Calculated properties

| Formula | Case | Theory | Remark | Base-10 logarithm of the equilibrium fractional coverage of the intact adsorbate at 250 °C, without reactions |
|---|---|---|---|---|
| clean Pt(111) | HfCl4 adsorbed on a full inhibitor layer of butylphosphonic acid (bound by BuPO3H2 → PC4H10O3* + ½ H2; 4.8 per nm²), less one molecule per cell,, supercell area 1.67 nm², p_gas = 10 Pa | transition-state theory on r²SCAN+rVV10 | not checked against measurements; the reference layer relaxed to a lower form; with estimated vibrations | 0.0 |
| α-cristobalite SiO2(101) with 4.9 Cl per nm² | tetrakis(ethylmethylamido)hafnium adsorbed, 1.63 nm² cell, gas at 10 Pa | transition-state theory on r²SCAN+rVV10 | not checked against measurements | -9.5 |